compound & symmetry & functional & result \\
\hline
RuRaF$_{6}$ & R$\bar{3}$m, No. 166 & HSE06 hybrid DFT & calculated direct band gap 2.49 eV \\
Ra2La2Mn4O11 & Cmmm & r2SCAN+U & calculated direct band gap 1.22 eV; calculated band gap with SOC 0.35 eV \\